La2Pd2Sn (P4/mbm), (100) surface, 7.8 Å film; SevenNet-l3i5 (machine-learned potential); γ_surf 0.75 J m⁻²
IrBiS (100) (Pca21), 9.2-Å-thick slab; HISS+SOC (remark: doubtful: it includes the strain energy of another functional's geometry); γ_surf 1.07 J m⁻²
Pt4Au (I4/m), (101) surface, 10.0 Å film; HISS (remark: doubtful: it includes the strain energy of another functional's geometry); γ_surf 1.95 J m⁻²
CoNi2Cu5 (R3m), (11-20) surface, 3.7 Å film; GGA-PBEsol; γ_surf 2.25 J m⁻²
CdZnSeTe (010) (Cc), 12.9-Å-thick slab; HSE; γ_surf 0.28 J m⁻²
Sc2Ti2Sn2N (001) (I4/mmm), 22.1-Å-thick slab; GGA-PBEsol; γ_surf 0.77 J m⁻²
ZrTaW2C4 (P21/m), (010) surface, 4.7 Å film; PET-OMAD-S (machine-learned potential); γ_surf 3.11 J m⁻²
AgHgSI (010) (P212121), 11.3-Å-thick slab; r²SCAN+D4; γ_surf 0.22 J m⁻²
Ti4NbGe3 (101) (I4/mcm), 4.5-Å-thick slab; PET-OMAD-S (machine-learned potential); γ_surf 1.87 J m⁻²
SrMg2InSn (I4mm), (100) surface, 11.7 Å film; HSE (remark: doubtful: it includes the strain energy of another functional's geometry); γ_surf 0.80 J m⁻²
Y2ZnIn (Fm-3m), (110) surface, 10.3 Å film; DFT-LDA (remark: doubtful: it includes the strain energy of another functional's geometry); γ_surf 1.22 J m⁻²
Rh3Sn (10-10) (P63/mmc), 9.6-Å-thick slab; GGA-PBEsol; γ_surf 1.59 J m⁻²
Lu2MoO6 (101) (I-42m), 11.6-Å-thick slab; HSE; γ_surf 0.83 J m⁻²
Fe2Al (I41/amd), (110) surface, 7.6 Å film; MACE-MPA-0 (machine-learned potential); γ_surf 2.15 J m⁻²
YRu2GeSi (100) (I4mm), 4.2-Å-thick slab; r²SCAN; γ_surf 2.16 J m⁻²
Mg3Ga (Pm-3m), (311) surface, 11.7 Å film; HISS (remark: doubtful: it includes the strain energy of another functional's geometry); γ_surf 0.75 J m⁻²
Ba2CN2I2 (010) (C2/m), 9.5-Å-thick slab; HSE; γ_surf 0.20 J m⁻²
SrNiO3 (10-10) (P63mc), 13.9-Å-thick slab; GGA-PBEsol; γ_surf 0.64 J m⁻²
Th2N2Se (11-20) (P-3m1), 6.0-Å-thick slab; GGA-PBEsol; γ_surf 1.25 J m⁻²
CaTi2WO8 (100) (C2/m), 7.0-Å-thick slab; HSE; γ_surf 0.34 J m⁻²
FeRh2Pt (100) (I-4m2), 7.6-Å-thick slab; DFT-LDA (remark: doubtful: it includes the strain energy of another functional's geometry); γ_surf 2.79 J m⁻²
BaLaFeO4 (100) (I4mm), 9.4-Å-thick slab; SevenNet-0 (machine-learned potential); γ_surf 0.77 J m⁻²
ordered Sc0.5Ga0.5N (10-10) (R-3m), 5.4-Å-thick slab; GGA-PBEsol; γ_surf 1.62 J m⁻²
Sc2W2C3 (001) (C2/m), 10.3-Å-thick slab; GGA-PBEsol; γ_surf 2.43 J m⁻²
NaCd4P3 (11-20) (R-3m), 4.3-Å-thick slab; PBEsol+D3(BJ) (remark: doubtful: it includes the strain energy of another functional's geometry); γ_surf 0.88 J m⁻²
ordered ZnSe0.5Te0.5 (010) (Cm), 8.3-Å-thick slab; r²SCAN; γ_surf 0.33 J m⁻²
SrAu6Si (10-10) (R-3m), 7.7-Å-thick slab; MACE-MPA-0 (machine-learned potential); γ_surf 0.41 J m⁻²
LaYAuZn (110) (P4mm), 7.7-Å-thick slab; r²SCAN; γ_surf 0.97 J m⁻²
TaCu2Al (110) (P4/mmm), 6.1-Å-thick slab; optB88-vdW (remark: doubtful: it includes the strain energy of another functional's geometry); γ_surf 2.04 J m⁻²
ScVO3 (0001) (R-3), 9.3-Å-thick slab; PBEsol+SOC (remark: doubtful: it includes the strain energy of another functional's geometry); γ_surf 1.10 J m⁻²
Ca3SeC3 (11-20) (P-6m2), 8.1-Å-thick slab; MACE-MPA-0 (machine-learned potential); γ_surf 0.73 J m⁻²
AgCl (11-20) (R3m), 8.4-Å-thick slab; GGA-PBEsol; γ_surf 0.05 J m⁻²